First-principles data

| formula | symmetry | theory | ΔEf [eV per atom] | observed |
|---|---|---|---|---|
| FeAlO2Cl2 | Pmm2 | r2SCAN+U+rVV10 | -2.03 | - |
| Ag3MnCl7 | Cm | r2SCAN+U+rVV10 | -0.76 | - |
| C15H18N2O2S | P-1 | r2SCAN+rVV10 | -0.17 | - |
| Sr2Co2Ge2N | C2/m | DFT-r2SCAN | -0.52 | - |
| Rb3CuS2 | R-3c | r2SCAN+rVV10 | -1.06 | - |
| KIO3 | R3 | DFT-r2SCAN | -0.99 | KIO3 (P1): formation enthalpy -1.039 eV/atom (298 K) |
| CsCuF3 | I4/mcm | r2SCAN+U | -2.38 | - |
| Ba5Si4 | C2/m | DFT-r2SCAN | -0.47 | - |
| PbIn2PuO8 | Cmmm | DFT-r2SCAN | -1.84 | - |
| Ca3MgSc3Se8 | R-3m | DFT-r2SCAN | -2.00 | - |
| Pd6Cu5In | Cmmm | DFT-r2SCAN | -0.25 | - |
| Ba2Cd | I4/mmm | r2SCAN+rVV10 | -0.25 | - |